DFT results

AgGaAl2C (space group #166), (0001) surface by r2SCAN meta-GGA → workfunction 3.73 eV
Nb4Al2C3 (space group #194) by r2SCAN meta-GGA → elastic shear modulus 104 GPa, E 265 GPa